Simulation summary

interstitial oxygen near the interface between SiO₂ and Si(110), 2.0 Å into the Si from interface 1, bonded to 2 Si at charge 0 / HISS (remark: one site in one model; shallow levels aren't counted) / stable charge across the gap of Si 0.00 e